DFT results

| crystal | case | theory | remark | electron-impact ionization rate coefficient (Maxwellian electrons, kT = 2 eV) [m³/s] | electron-impact ionization rate coefficient (Maxwellian electrons, kT = 3 eV) [m³/s] | electron-impact ionization rate coefficient (Maxwellian electrons, kT = 5 eV) [m³/s] | electron-impact ionization rate coefficient (Maxwellian electrons, kT = 10 eV) [m³/s] |
|---|---|---|---|---|---|---|---|
| gaseous Hf(iPr)(OMe)3 | name: isopropyltrimethoxohafnium | binary-encounter-Bethe (BEB) theory on Hartree-Fock orbitals with an ωB97M-V threshold | not checked against measurements; Hartree-Fock's electronic state may differ from DFT's | 6.2e-16 | 4.6e-15 | 3e-14 | 1.6e-13 |
| gaseous SiMe3(iPr) | name: isopropyltrimethylsilane | binary-encounter-Bethe (BEB) theory on Hartree-Fock orbitals with an ωB97M-V threshold | not checked against measurements | 3.5e-16 | 3.2e-15 | 2.3e-14 | 1.3e-13 |